Computed values

an adsorbed W monomer on compressively strained Cu(100) (3%, biaxial) was studied in r²SCAN+rVV10 (remark: the adatom is metastable, as it's lower once it enters or rearranges the surface; functionals disagree on its spin), where its energy change on exchange with a surface atom equals -1.336 eV. Within rev-vdW-DF2//r²SCAN+rVV10, NO on the Si₀.₅Ge₀.₅(100) surface bearing OH on Si and H on Ge of every dimer in the alternate-side configuration (non-dissociative adsorption, θ = 0.82 nm⁻²) (remark: not checked against measurements; one random arrangement of the alloy; at best metastable, as a reacted form is lower in r2SCAN+rVV10) is found to have an adsorption energy (negative if bound) of -0.27 eV. H₃PO₄-facilitated water attack on cluster-modeled SiGe (SiH₂(OH)-GeH₃) with Si-Ge bond rupture in an aqueous medium (direct reaction in 1 M etchant without forming an adduct, 3 extra explicit solvent waters) was studied in ωB97M-V/C-PCM//B3LYP-D4 (remark: this method missed its lab check; ωB97M-V's barriers for Ge and SiGe are far above those from measured etch rates), where its Gibbs energy barrier at 25 °C (largest rise from the reactants or any minimum reached first) equals 106.4 kJ/mol and its log10 of the Eyring rate per bond in s⁻¹ (25 °C, 1 mol/L of etchant) equals -5.8. Within HSE06 (relaxed in HSE06), interstitial H in amorphous In-Ge-O with an In/Ge atomic ratio of 5/1 (remark: a learned potential made the glass; not checked against measurements; in r2SCAN it would probably ionise first at some sites) is found to have a standard deviation over sites of the lowest single-hop barrier (charge -1, H moves among the metals) of 0.30 eV.